With DFT (r2SCAN), we obtain for the point defect Co_N in Ti₂AlN (space group P6₃/mmc, hexagonal) (remark: not checked against measurements) a solution energy of Co relative to bulk Co and N₂ of 7.40 eV.